First-principles data

At the r2SCAN meta-GGA level, a neutral V<sub>Pt</sub> center in hexagonal PtSn (Pt-rich conditions) shows a formation energy before geometry optimization of 1.67 eV and a change in total magnetization of 0.0 Bohr magnetons.

According to HSE06 hybrid DFT, the V<sub>Te</sub>-V<sub>Te</sub> associate in ZnTe in F-43m, cubic (remark: v_Te–v_Te can rearrange into a lower defect) has a metastable (3+/4+) defect level above the top of the valence band of 0.43 eV, a metastable (3+/4+) defect level below the bottom of the conduction band of 1.81 eV, a metastable (+/2+) defect level above the top of the valence band of 1.46 eV, a metastable (+/2+) defect level below the bottom of the conduction band of 0.78 eV, a metastable (0/+) defect level above the top of the valence band of 0.65 eV and a metastable (0/+) defect level below the bottom of the conduction band of 1.58 eV.

According to r2SCAN meta-GGA, the (010) surface of Al5O3N3 in Pmm2 (ending in AlN over AlN and O, from the bulk band edges) has a CBM depth below vacuum of 1.95 eV.

At the r2SCAN+rVV10 with HSE06 band edges level, a H<sub>i</sub> center in TlSbP<sub>2</sub>Se<sub>6</sub> in P2<sub>1</sub>, monoclinic (growth conditions most conducive to defect formation) (remark: further charges may be stable) shows a defect formation energy at the valence band maximum (q = +3) of 0.98 eV, a defect formation energy at the valence band maximum (q = +2) of 1.30 eV, a defect formation energy at the valence band maximum (q = +1) of 0.36 eV and a defect formation energy at the valence band maximum (q = -1) of 2.35 eV.

According to RPA+ on r2SCAN's orbitals, nickel hopping between interstitial positions in hexagonal La<sub>2</sub>O<sub>3</sub> (neutral) (remark: this method missed its lab check) has an E<sub>m</sub> in the (0 0 1) plane of 0.60 eV.

According to r2SCAN meta-GGA, a dilute Ta<sub>Ru</sub> center in rutile RuO<sub>2</sub> has a ΔH<sub>sol</sub> at saturation of 0.26 eV and a volume change of 4.7 Å³ per solute atom.

At the r2SCAN+rVV10 level, Ba<sub>2</sub>SiS<sub>4</sub>(010) surface in Pnma, orthorhombic (terminated by a half-occupied layer of S, with Ba<sub>2</sub>SiS<sub>2</sub> beneath) shows an outward relaxation of surface S atoms relative to the slab center of -0.08 angstrom.

At the r2SCAN with HSE06 band edges level, Li on Mg's site in olivine-type Mg2SiS4 in Pnma (site 4c at 0.23 0.25 0.49) shows a (-/0) defect level above the top of the valence band of 0.69 eV and a (-/0) defect level below the bottom of the conduction band of 3.33 eV.

At the r2SCAN meta-GGA level, Zn<sub>4</sub>B<sub>6</sub>O<sub>12</sub>Te(100) surface in I-43m, cubic (terminated by a half-occupied layer of B, with 2 Zn beneath) shows an energy of occupied surface states above the valence band maximum of 1.05 eV, a depth of empty surface states below the conduction band minimum of 0.21 eV and a direction-averaged surface stress (tensile positive) of -1.6 N/m.

According to r2SCAN+rVV10 with HSE06 band edges, a Fe<sub>i</sub> center in 2H-WS<sub>2</sub> in P6<sub>3</sub>/mmc, hexagonal has a (0/+) defect level above the top of the valence band of 0.87 eV, a (0/+) defect level below the bottom of the conduction band of 0.70 eV, a (-/0) defect level above the top of the valence band of 1.37 eV, a (-/0) defect level below the bottom of the conduction band of 0.21 eV, a (2-/-) defect level above the top of the valence band of 1.46 eV and a (2-/-) defect level below the bottom of the conduction band of 0.11 eV.

At the r2SCAN+rVV10 with HSE06 band edges level, V on Ca's site in CaLaAgTe3 in P21/m (remark: further charges may be stable) shows a number of singly occupied orbitals in the +1 charge state of 2 and a number of singly occupied orbitals in the 0 charge state of 3.

At the r2SCAN meta-GGA level, the (100) surface of Ag2MgGeO4 in I-4 (ending in O over O and Ag2MgGe, from the bulk band edges) shows a CBM depth below vacuum of 5.85 eV.

At the r2SCAN+rVV10 with HSE06 band edges level, Pb on Bi's site in BiIn2GaS6 in P21/m (in the growth that favours it most) (remark: further charges may be stable) shows a formation energy with the Fermi level at midgap of 0.28 eV.

According to r2SCAN meta-GGA, the Sc<sub>Hf</sub>-Y<sub>Zr</sub> associate in ordered Hf<sub>0.5</sub>Zr<sub>0.5</sub>O<sub>2</sub> in Pc, monoclinic (ordered alloy structure) has a metastable (-/0) defect level above the top of the valence band of 0.09 eV and a metastable (2-/-) defect level above the top of the valence band of 0.30 eV.

According to r2SCAN+rVV10 with HSE06 band edges, a Sc<sub>i</sub> center in ScI<sub>3</sub> in R-3, rhombohedral (growth conditions most conducive to defect formation) (remark: further charges may be stable) has a formation energy with the Fermi level at midgap of -1.14 eV.

At the r2SCAN meta-GGA level, BaNiZrS3(130) in Cmcm, #63 (terminated by Ni over Ba) shows a surface energy per unit area of 0.46 J m-2.

At the HSE06 hybrid DFT level, CuHg<sub>2</sub>AlS<sub>4</sub>(110) surface in I-4, tetragonal (terminated by a half-occupied layer of CuHg, with S beneath, from the bulk band edges) shows an E<sub>vac</sub> − E<sub>VBM</sub> of 6.85 eV.

According to r2SCAN with HSE06 band edges, an As<sub>S</sub> center in NdPS in Pnma, orthorhombic (on the 4c site with fractional coordinates (0.48, 0.25, 0.69)) has a PL FWHM (300 K, hole capture, initial charge -1) of 0.25 eV.

According to r2SCAN meta-GGA, BiScO<sub>3</sub>(10-10) surface in R3c, rhombohedral (O-terminated, with O and BiSc beneath, from the bulk band edges) has an E<sub>vac</sub> − E<sub>VBM</sub> of 6.00 eV.

At the r2SCAN+rVV10 with HSE06 band edges level, a V<sub>P</sub> center in Ba<sub>2</sub>In<sub>5</sub>P<sub>5</sub> in Pnma, orthorhombic (4c site (0.38, 0.25, 0.51), most favorable growth conditions for this defect) shows a formation energy with the Fermi level at midgap of 1.79 eV.

At the r2SCAN with HSE06 band edges level, a V<sub>Ba</sub> center in Ba<sub>3</sub>CdTa<sub>2</sub>O<sub>9</sub> in P-3m1, trigonal (defect at 2d (1/3, 2/3, 0.34), optimal synthesis conditions for its formation) (remark: further charges may be stable) shows a defect formation energy at the valence band maximum (q = +2) of 1.97 eV, a defect formation energy at the valence band maximum (q = 0) of 3.52 eV, a defect formation energy at the valence band maximum (q = -1) of 4.18 eV and a defect formation energy at the valence band maximum (q = -2) of 5.18 eV.

According to r2SCAN with HSE06 band edges, a V<sub>In</sub> center in PrInO<sub>3</sub> perovskite (growth conditions most conducive to defect formation) (remark: further charges may be stable) has a defect formation energy at the valence band maximum (q = +1) of 4.34 eV, a defect formation energy at the valence band maximum (q = 0) of 5.64 eV, a defect formation energy at the valence band maximum (q = -1) of 6.80 eV, a defect formation energy at the valence band maximum (q = -2) of 7.66 eV and a defect formation energy at the valence band maximum (q = -3) of 8.96 eV.

At the r2SCAN+rVV10 with HSE06 band edges level, vanadium incorporated on the cadmium sublattice in ordered CdTe<sub>0.5</sub>Se<sub>0.5</sub> in P-4m2, tetragonal (remark: further charges may be stable) shows a PL FWHM (300 K, hole capture, initial charge 0) of 0.29 eV.

At the r2SCAN meta-GGA level, the (10-11) surface of Ca3SeS2 in P-3m1 (ending in half a plane of Ca over S, Ca and Se) shows a surface energy per unit area of 0.78 J m-2.